Computed values

Formula, Symmetry, System, Functional, Remark, Result
(010) double perovskite MgLa₂RhO₆ surface, -, d_slab = 11.2 Å, GGA-PBEsol, -, surface energy 1.4 J/m²
Ta2VO6, C2/m, -, r²SCAN, -, mean electron mass 1.34 electron masses
(101̄0) rhombohedral ordered W₁.₅Mo₁.₅Al surface, R32, d_slab = 10.1 Å, r²SCAN, -, surface energy 3.2 J/m²
Ir4CuPd3, C222, -, HSE06, -, calculated band gap 0.0 eV
(010) monoclinic Sr₂CeIrO₆ surface, P2₁/c, d_slab = 5.8 Å, MACE-MPA-0 (machine-learned potential), -, surface energy 1.0 J/m²
orthorhombic Ti₁₅In₆BiAs₂, Fmmm, -, PET-OMAD-S (machine-learned potential), -, transverse speed of sound in a polycrystal 2.286 km/s; elastic Debye temperature 295.6 K
tetragonal Sc₈Si, I4/mmm, -, optB88-vdW, doubtful: it includes the strain energy of another functional's geometry, energy of formation -0.1 eV per atom
monoclinic In₆SSe₈, Cm, -, HSE06+D3(BJ), -, calculated widest gap near the Fermi level 1.264 eV; calculated gap between filled and empty levels 1.264 eV
orthorhombic Mg₅Pt₆Ni, Immm, "point defect Bᵢ×, supercell size: 36 atoms", GGA-PBEsol, -, density of states within about 0.4 eV of the Fermi level 0.413 states/eV per atom
lithium niobate-type MgTiO₃, -, "point defect H_O, substituted fraction x = 1/24", SevenNet-0 (machine-learned potential), -, substitution energy 4.2 eV
orthorhombic Cs₂LiPO₄, Cmc2₁, "point defect Na_Li, substituted fraction x = 1/4", HSE06, -, calculated widest gap near the Fermi level 5.938 eV; calculated gap between filled and empty levels 5.938 eV
(100) tetragonal Hf₂IrSi₂ surface, P4/mbm, d_slab = 6.2 Å, r²SCAN, -, work function 4.1 eV